Calculated properties

Task: estimate the MACE-MPA-0+D3(BJ) (machine-learned potential) result for triclinic ordered Al$_{0.25}$In$_{1.75}$O$_{3}$ in No. 1.
Answer: formation energy from the elements -1.93 eV atom⁻¹